First-principles data

reconstructed clean m-HfO2(001) surface, subsequently with S substituted for O at 11.4 nm⁻², recoil ejection of Hf from the surface, kick along the outward normal to the Hf atom, which has 2 Hf-O and 5 Hf-S bonds to the surface and lies 1.36 Å below the highest atom, 1.06 nm² cell at 0 K, one trajectory after a recoil of 21.3 eV, the departing fragment being the kicked atoms with any ligands that hung on them, less any that have broken away by r2SCAN molecular dynamics -> magnetic moment within the departing fragment's atomic spheres (at 10.59 fs) 0.00 μB, magnetic moment within the departing fragment's atomic spheres (at 22.62 fs) 0.00 μB, magnetic moment within the departing fragment's atomic spheres (at 35.52 fs) 0.00 μB, magnetic moment within the departing fragment's atomic spheres (at 46.81 fs) 0.00 μB, magnetic moment within the departing fragment's atomic spheres (at 61.08 fs) 0.00 μB, magnetic moment within the departing fragment's atomic spheres (at 73.75 fs) 0.00 μB
α-quartz SiO2(0001) with a geminal-silanol density of 9.7 nm⁻², plus 0.7 HF/nm², recoil ejection of SiF(OH) from the surface, centre-of-mass kick of 18.82 eV on SiF(OH) along the outward normal, anchored by 2 Si-O bonds, Si 3.17 Å under the highest atom, 1.44 nm² cell, 0 K, one trajectory, fragment defined as the kicked atoms plus attached ligands, excluding any that came off by r2SCAN molecular dynamics (remark: may be off, as the trajectory didn't conserve energy well) -> magnetic moment within the departing fragment's atomic spheres (at 138.2 fs) 0.00 μB, magnetic moment within the departing fragment's atomic spheres (at 175.55 fs) 0.00 μB, magnetic moment within the departing fragment's atomic spheres (at 218.84 fs) 0.00 μB, magnetic moment within the departing fragment's atomic spheres (at 251.13 fs) 0.00 μB, magnetic moment within the departing fragment's atomic spheres (at 281.71 fs) 0.00 μB